Formula & Symmetry & System & Method & Remark & Result \\
\hline
V$_3$Mo$_4$ & I4/mmm & - & DFT-HSE06 & doubtful: it includes the strain energy of another functional's geometry & heat of formation -0.15 eV/atom \\
antimony(III) selenide & - & ultrathin sheet & DFT-PBEsol & - & m$_h$* (harmonic average over directions) 0.553 mₑ \\
BaPbFeNbO6 & F-43m & - & DFT-r2SCAN & - & maximum spin magnetic moment on a single atom 4.129 Bohr magnetons; ΔH$_{mix}$ relative to Ba$_2$FeNbO$_6$ (Fm$\bar{3}$m) and Pb$_2$FeNbO$_6$ (Fm$\bar{3}$m) 0.751 meV atom⁻¹ \\
Sn$_3$Si$_2$C & Cm & - & PET-OMAD-S (machine-learned potential) & - & G$_H$ 26.11 GPa; Young's modulus E in the Hill approximation 69.03 GPa; maximum zone-centre phonon frequency ω$_{max}$ of the modelled cell 798.7 cm⁻¹; Voigt-Reuss-Hill Poisson ratio ν$_{VRH}$ 0.322; polycrystalline P-wave velocity 4.231 km/s; aggregate shear-wave velocity V$_S$ 2.167 km/s \\
Zr$_6$Al$_2$GaN$_3$ & C2/m & - & DFT-PBEsol & - & bulk modulus B$_0$ 148 GPa \\
SnGe$_6$Si & Cm & V$_{\mathrm{Ge}}^{0}$ (site 5 of 12), 32-atom cell & r2SCAN+SOC & - & density of electronic states g(E) within roughly 0.4 eV on either side of the Fermi level 0.128 states/eV per atom \\
SbAsTe3 & C2/m & sheet, 1 layer & HSE06+D3 & - & energy of cleavage 0.30 J m-2 \\
Fe$_2$Pt$_2$Pd$_5$ & C2/m & (0 0 1) surface, 7.8 Å film & DFT-HSE06 & - & net magnetic moment μ 1.08 μ_B/atom \\
D022 VPd$_3$ & I4/mmm & Sn$_{\mathrm{Pd}}$ (site 2 of 2), 1 in 24 & DFT-r2SCAN & - & a 3.860 angstrom; lattice parameter c 7.891 angstrom; average distance from the dopant site to its 12 nearest neighbors 2.795 angstrom; relative change in volume per atom 1.692 % \\
Ta5Cr & Cmmm & (100) surface, 9.2 Å film & BEEF-vdW & - & work function Φ 4.89 eV \\
La$_5$FeAg$_2$ & Pbam & - & PET-OMat-S (machine-learned potential) & without LO-TO splitting & highest-frequency Γ mode without LO–TO splitting 126 cm⁻¹ \\
Y2TaPd9 & P4/mmm & neutral Y vacancy, 24-atom cell, from the pure elements & PET-MAD-S 1.6 (machine-learned potential) & - & formation energy 4.49 eV \\
MgAu$_6$Zn$_5$ & C2/m & C$_{\mathrm{i}}^{0}$, 24-atom cell, from the pure elements & DFT-r2SCAN & - & formation energy 3.69 eV \\
Pt$_5$InBi & P4/mmm & V$_{\mathrm{In}}^{0}$, 28-atom cell & DFT-r2SCAN & - & density of electronic states g(E) within roughly 0.4 eV on either side of the Fermi level 0.496 states/eV per atom \\
Mg2RhAu & P4/mmm & (110) surface, 11.4 Å film & DFT-r2SCAN & - & average nearest-neighbor distance ⟨d$_{NN}$⟩ 2.689 angstrom; separation of the film's two opposite outermost atomic planes 9.212 angstrom; minimum atomic pair distance r$_{min}$ 2.599 angstrom \\
B3P2Sb & P3m1 & S substituting for P (site 4 of 4), 1 in 16 & DFT (LDA) & - & calculated highest occupied to lowest unoccupied eigenvalue gap 0.000 eV \\
In$_3$AlAsSb$_3$ & Amm2 & Zn$_{\mathrm{Al}}$, 1 in 4 & DFT-HSE06 & - & substitution energy E$_{sub}$ 0.86 eV \\
LaYPd4Al2 & P-6m2 & - & DFT-r2SCAN & - & a 4.388 angstrom; lattice parameter c 9.472 angstrom \\
Mn3N2 & - & (101) film, about 11 Å thick, with Co for the outermost Mn & DFT-HSE06 & doubtful & work function Φ 4.43 eV \\
Ba$_3$AuAg$_3$ & C2/m & - & SevenNet-0 (machine-learned potential) & - & volume 34.8 Å3/atom \\
ReSTe & P-1 & sheet, 2 layers & revTPSS & - & IP 5.02 eV \\
TiCo$_3$ & I4/mmm & (1 0 0) surface, 5.3 Å film & DFT-r2SCAN & doubtful: it includes the strain energy of another functional's geometry & surface energy 2.50 J m-2 \\
Co$_2$Pt$_2$Ni$_3$ & R$\bar{3}$m & (11$\bar{2}$0) surface, 5.2 Å film & DFT-r2SCAN & - & net magnetic moment μ 1.04 μ_B/atom \\
SrY$_3$Zn$_4$ & P4/mmm & Zr$_{\mathrm{Sr}}$, 1 in 4 & DFT-r2SCAN & - & a 5.094 angstrom; lattice parameter c 7.177 angstrom; average distance from the dopant site to its 14 nearest neighbors 3.228 angstrom; relative change in volume per atom -2.858 % \\